DFT results

AgScSnO4 in I-4 was studied in DFT-PBEsol, where its mean electron mass equals 0.54 electron masses.